YCa3NP2 [Immm] was studied in MACE-MPA-0 (machine-learned potential), where its Hill-averaged shear modulus GH equals 43.10 GPa, its Young's modulus (Voigt–Reuss–Hill average) equals 105.7 GPa, its Poisson's ratio (Voigt–Reuss–Hill average) equals 0.226, its aggregate compressional wave velocity VP equals 6.343 km s⁻¹, its polycrystalline shear wave velocity equals 3.775 km s⁻¹ and its Debye temperature (elastic) equals 441.7 K.